Simulation summary

compound, symmetry, method, plasma energy [eV], root mean square Fermi speed [×10⁶ m/s], states of both spins at Fermi level [per eV per atom], electron phonon coupling lambda, transport electron phonon coupling, phonon energy below which half of the transport coupling lies [meV]
LaRh2B2C, I4/mmm, r²SCAN, 4.5, 0.56, 0.31, 0.30, 0.32, 18